| Formula | Case | Functional | Kinetic energy of the Al along the normal (at 97.39 fs) [eV] | Kinetic energy of the Al along the normal (at 113.34 fs) [eV] |
|---|---|---|---|---|
| AlN(10-10) slab whose top Al atoms each carry one OH and whose top N atoms each carry one H | recoil ejection of Al from the surface, outward normal impulse on the aluminum atom, bound to the surface via 4 nitrogen neighbors and recessed 3.09 Å from the highest atom, recoil energy 24.74 eV, one trajectory in a 0.93 nm² cell at 0 K | r2SCAN molecular dynamics | 1.31 | 1.15 |